Computed values

ordered Hg0.25Zn0.75Se0.75Te0.25 [P3m1, trigonal], neutral selenium-site vacancy (VSe) (site 3 of 3), calculated in a cell of 32 atoms
functional: HLE16
calculated maximum gap around the Fermi energy: 0.704 eV
calculated E_gap (HOMO-LUMO): 0.704 eV

Mg2NbN3 [C2/c, monoclinic]
functional: optB88-vdW
m_e*: 0.64 m_0

IrGe4 [P3121, trigonal], tin on the germanium site (SnGe) (site 2 of 3), 1/24 substitution
functional: PBEsol
density of states N(E) averaged over approximately E_F ± 0.4 eV: 0.247 states/eV per atom

FeB2 [P63/mmc], (10-10) surface, 4.8 Å film
functional: PBEsol
magnetic moment: 0.19 μ_B/atom

ordered Hf0.5Ti0.5PtSe4, atomically thin sheet
functional: PBEsol
conduction band minimum below the vacuum level: 4.53 eV

RhIn2 [P-62m, hexagonal]
functional: HSE06
calculated energy band gap: 0.00 eV

Si [P2221], neutral Si vacancy (site 3 of 7), 72-atom cell
functional: HSE06
average outward displacement of the defect's nearest neighbors: -0.205 Å
maximum host-atom displacement Δr_max: 0.486 Å

ordered Sn0.2Ge0.8S0.8Se0.2 [Cm, monoclinic], neutral germanium-site vacancy (VGe) (site 1 of 4), 30-atom cell, chemical potentials of the pure elements
functional: PET-OMat-S (machine-learned potential)
remark: doubtful: it includes the strain energy of another functional's geometry
energy of formation: 0.17 eV

(1 0 1) Sc2Cu2In surface [P4/mbm, tetragonal], film 12.3 angstroms in thickness
functional: r²SCAN
density of states N(E) averaged over approximately E_F ± 0.2 eV: 0.746 states/eV per atom

(1 1 0) LaAuSn surface [F-43m, cubic], film 12.2 angstroms in thickness
functional: r²SCAN
E_vac − E_F: 3.45 eV

Heusler TiPd2Al [Fm-3m, cubic]
functional: HSE06
density of states N(E) averaged over approximately E_F ± 0.2 eV: 0.640 states/eV per atom
mean carrier speed at the Fermi energy: 4.305 10⁵ m/s

Mg4Pt2InAl [P-6m2], Sn substituting for In, 1 in 4
functional: TM
remark: doubtful
density of states N(E) averaged over approximately E_F ± 0.4 eV: 0.267 states/eV per atom

ordered Ag5ZnAs0.5P0.5 [I4/mmm, tetragonal]
functional: HSE06
density of states N(E) averaged over approximately E_F ± 0.4 eV: 0.234 states/eV per atom
largest normal-mode wavenumber at the simulation cell's Brillouin-zone center: 243.6 cm-1
enthalpy of mixing ΔH_mix from the P4/mmm end members Ag5ZnP and Ag5ZnAs: 0.143 meV/atom

Ca2Pt7GaSi3 [I-4m2, tetragonal]
functional: r²SCAN
a: 4.027 Å
c-axis length: 27.50 Å

BeZnGe2As4 [I-42m, tetragonal]
functional: PBEsol
volume: 20.9 Å^3/atom

CaV2O5 [Pmmn, orthorhombic], iron on the vanadium site (Fe_{V}), 1/8 substitution
functional: r²SCAN
remark: not the ground state
substitution energy: 3.36 eV

(1 1 0) Sc5Co4Sn surface [P4/mmm, tetragonal], film 4.3 angstroms in thickness
functional: PBEsol+DMFT
largest local d moment surviving at long times in the paramagnet: 0.348 μB
maximum equal-time d-shell moment: 1.439 μB
mass enhancement factor: 1.297

yttrium selenide fluoride (YSeF) [P63/mmc, hexagonal]
functional: r²SCAN
a: 3.978 Å
c-axis length: 8.009 Å

Ga5Al2P3As4 [P1, triclinic]
functional: TASK
calculated maximum gap around the Fermi energy: 2.251 eV
calculated E_gap (HOMO-LUMO): 2.251 eV

calcium zirconium trioxide (CaZrO3) [Cmcm, orthorhombic], (0 1 0) facet, film 15.5 angstroms in thickness
functional: TASK
remark: doubtful
calculated energy band gap: 2.53 eV

Ta2MoIr3 [Pmc21]
functional: MACE-MPA-0 (machine-learned potential)
ΔE_f: -0.49 eV atom⁻¹

bismuth triselenide (Bi2Se3) [P-1, triclinic]
functional: HSE06
calculated maximum gap around the Fermi energy: 1.523 eV
calculated E_gap (HOMO-LUMO): 1.523 eV
lab value: Bi2Se3 (tetradymite, R-3m): band gap = 0.27 eV (298 K)

OsO2Cl2, neutral osmium-on-chlorine antisite defect (OsCl) in a sheet, calculated in a cell of 20 atoms
functional: r²SCAN
distance between the outermost atomic planes: 5.747 Å
average outward displacement of the defect's nearest neighbors: -0.198 Å
maximum host-atom displacement Δr_max: 3.524 Å

Nb2Mn3Ge [R-3m], neutral Ge vacancy, 24-atom cell
functional: mBEEF
density of states N(E) averaged over approximately E_F ± 0.4 eV: 0.952 states/eV per atom
degree of spin polarisation around E_F: -15.95 %
maximum spin magnetic moment on a single atom: 2.846 μB

(1 0 1) Sc3PdGa2 surface [P4/mmm, tetragonal], film 9.4 angstroms in thickness
functional: HISS
calculated energy band gap: 0.00 eV

VRuRh4 [P2/m, monoclinic]
functional: MACE-MPA-0 (machine-learned potential)
volume: 14.0 Å^3/atom

Ti6PtNiSi8 [Pm, monoclinic], neutral platinum-on-silicon antisite defect (PtSi) (site 4 of 8), calculated in a cell of 32 atoms
functional: LDA
density of states N(E) averaged over approximately E_F ± 0.4 eV: 0.648 states/eV per atom

(0 0 1) Pb2CdS3 surface [Cmcm, orthorhombic], film 8.7 angstroms in thickness
functional: HSE06
surface energy γ: 0.20 J/m2

(0 1 0) AcLaS4 surface [Cm, monoclinic], film 12.9 angstroms in thickness
functional: v2-sregTM
conduction band minimum below the vacuum level: 2.71 eV

Mn3CoSi [P213]
functional: PBEsol
wavenumber of the lowest-lying optical phonon at the Brillouin zone centre (negative if imaginary): 63.12 cm-1

Nb4AlC3 MAX phase, lithium on the aluminum site (LiAl), 25% Li doping
functional: r²SCAN
density of states N(E) averaged over approximately E_F ± 0.4 eV: 0.314 states/eV per atom

indium trichloride (InCl3), atomically thin sheet
functional: r²SCAN
conduction band minimum below the vacuum level: 3.96 eV